Calculated properties

Within PET-OMat-S (machine-learned potential), Ta2Mo2CoIrRh2 [Pmmm] (1 + 1 superlattice) is found to have a volume per atom of 15.0 Å³ per atom.
ordered Hf<sub>0.5</sub>Zr<sub>0.5</sub>Si<sub>0.5</sub>Ge<sub>0.5</sub>Se<sub>4</sub> [I-4] ((1,1) superlattice) was studied in vdW-DF-C09 (remark: doubtful: it includes the strain energy of another functional's geometry), where its E<sub>f</sub> equals -0.70 eV/atom.
BaAuSn [Pnma] was studied in HISS, where its calculated band gap E<sub>g</sub> equals 0.00 eV.
Cu<sub>3</sub>Ir [P6<sub>3</sub>/mmc] was studied in PET-OMAD-S (machine-learned potential), where its shear modulus (VRH average) equals 41.53 GPa, its E<sub>VRH</sub> equals 117.0 GPa, its elastic stiffness constant C<sub>11</sub> equals 287.3 GPa, its elastic stiffness constant C<sub>12</sub> equals 232.4 GPa, its elastic stiffness constant C<sub>13</sub> equals 128.3 GPa and its elastic stiffness constant C<sub>33</sub> equals 361.4 GPa.
BeHgSiGeAs<sub>4</sub> [I-4] ((3,3) superlattice) was studied in DFT-r2SCAN, where its E<sub>f</sub> equals -0.11 eV/atom.
MnFeCo<sub>2</sub>Si<sub>2</sub> [P2<sub>1</sub>/c] ((2,2) superlattice) was studied in optPBE-vdW, where its electronic density of states near the Fermi level (within about 0.4 eV) equals 0.773 states/eV per atom, its spin polarisation near the Fermi level equals -28.38 % and its largest single-site spin moment (m<sub>max</sub>) equals 2.767 μB.
Within DFT-PBEsol, AlSe [Fm-3m] is found to have a bulk elastic modulus of 70 GPa.
Mo<sub>3</sub>Ir [Pm-3n] was studied in optB88-vdW, where its calculated band gap E<sub>g</sub> equals 0.00 eV. Experiment gives Mo3Ir (Pm-3n) a band gap of 0 eV (a metal, no gap).
Within PBEsol+SOC, Fe<sub>2</sub>PtPdSiGe [P4mm] ((1,1) superlattice) is found to have a calculated band gap E<sub>g</sub> of 0.00 eV.
Within DFT-HSE06, WBC [P2/c] ((2,2) superlattice) is found to have a volume per atom of 8.9 Å³ per atom.
ordered ZnTe<sub>0.25</sub>S<sub>0.25</sub>Se<sub>0.5</sub> [I-4] ((1,1) superlattice) was studied in DFT-HSE06, where its calculated band gap E<sub>g</sub> equals 2.27 eV.
Within DFT-HSE06, α-Pt<sub>2</sub>Si (remark: doubtful: it includes the strain energy of another functional's geometry) is found to have an E<sub>f</sub> of -0.86 eV/atom. In the lab, Pt2Si (I4/mmm) shows a formation enthalpy of -213 kJ/mol, or -0.737 eV/atom (298 K).